We ran MS-PBEl on the (10-10) surface of NaGeSb (P63mc) (7.0 Å film) and found that its electron affinity (EA) is 3.25 eV.
When a (11-20)-oriented rhombohedral Cs5CuBi2 surface (R-3m, No. 166) (film thickness 6.4 Å) is calculated with HSE06, the electron affinity (EA) is 1.32 eV.
We ran SCAN+rVV10 on a sheet of monoclinic ordered HfS1.25Se0.25Te0.5 (Pm, No. 6) (number of layers: 1) (remark: doubtful) and found that its electron affinity (EA) is 4.90 eV.
We ran rVV10 on a sheet of HfZrS2Se2 (Pm) (1 layer) and found that its electron affinity (EA) is 5.17 eV.
We ran r²SCAN+D4 on a (11-20)-oriented trigonal GaB2P2Sb surface (P3m1, No. 156) (film thickness 9.0 Å) and found that its electron affinity (EA) is 4.52 eV.
When a (001)-oriented monoclinic SrOsO3 surface (C2/m, No. 12) (film thickness 16.4 Å) is calculated with r²SCAN+rVV10, the electron affinity (EA) is 4.16 eV.
When a (100) film of YInGaN3 (slab thickness of about 11 Å, surface indexed in the ordered cell) is calculated with PBEsol, the electron affinity (EA) is 4.50 eV.
We ran GAM on a sheet of rhombohedral ordered Hf0.25Zr0.75Se2 (R-3m, No. 166) (3-layer) and found that its electron affinity (EA) is 5.02 eV.
When a (101)-oriented tetragonal Sr2SbBr surface (I4_1/amd, No. 141) (film thickness 17.5 Å) is calculated with r2SCAN, the electron affinity (EA) is 1.53 eV.
We ran HSE12s on the (001) surface of GdScO3 (P21/m) (12.0 Å film) and found that its electron affinity (EA) is 1.64 eV.
We ran HSE06@PBE on a sheet of monoclinic ordered SnS1.5Se0.5 (Cm, No. 8) (number of layers: 1) (remark: doubtful) and found that its electron affinity (EA) is 5.09 eV.
When a sheet of monoclinic MgB2F8 (C2/m, No. 12) (2-layer) is calculated with HSE06+D3, the electron affinity (EA) is 1.96 eV.
We ran HSEsol on the (100) surface of Cs4TeHI (I4mm) (14.1 Å film) and found that its electron affinity (EA) is 1.33 eV.
When a (100)-oriented monoclinic ordered Rb0.5K0.5BiO2 surface (C2, No. 5) (film thickness 13.1 Å) is calculated with r2SCAN, the electron affinity (EA) is 2.80 eV.
We ran GAM on a (110)-oriented cubic Fr2NaAsBr6 surface (Fm-3m, No. 225) (film thickness 15.6 Å) and found that its electron affinity (EA) is 3.39 eV.
We ran sX-LDA on a sheet of hexagonal MoSeTe (P6_3mc, No. 186) (number of layers: 1) (remark: doubtful) and found that its electron affinity (EA) is 4.49 eV.
We ran r²SCAN+rVV10 on a (001)-oriented monoclinic KNaZnO2 surface (C2/c, No. 15) (film thickness 8.9 Å) and found that its electron affinity (EA) is 1.71 eV.
We ran r²SCAN+D3(BJ) on phosphorus at the nitrogen position in a sheet of HfNAt (1 out of 8) (remark: doubtful) and found that its electron affinity (EA) is 3.89 eV.
When a (010)-oriented orthorhombic Ti2N2O surface (Cmc2_1, No. 36) (film thickness 6.0 Å) is calculated with LDA, the electron affinity (EA) is 3.07 eV.
We ran LDA on a sheet of rhombohedral ordered GaSe0.5S0.5 (R3m, No. 160) (number of layers: 1) (remark: doubtful) and found that its electron affinity (EA) is 4.20 eV.
When a (110)-oriented half-Heusler TiIrAs surface (F-43m, No. 216) (film thickness 4.2 Å) is calculated with vdW-DF3-opt1, the electron affinity (EA) is 4.19 eV.
We ran r²SCAN+rVV10 on a (10-10)-oriented hexagonal PbSe surface (P6_3/mmc, No. 194) (film thickness 7.3 Å) and found that its electron affinity (EA) is 4.10 eV. When PbSe (Fm-3m) is measured, the electron affinity is 4.2 eV.
When a (001)-oriented rocksalt PbPo surface (film thickness 9.9 Å) is calculated with LAK, the electron affinity (EA) is 3.83 eV.
We ran r²SCAN+D4 on a (100)-oriented tetragonal LaAgOSe surface (P4/nmm, No. 129) (film thickness 4.1 Å) and found that its electron affinity (EA) is 3.18 eV.